Calculated properties

| crystal | space group | method | magnetization M [Bohr magnetons per atom] |
|---|---|---|---|
| VAu6Li | P4/mmm | PBEsol | 0.00 |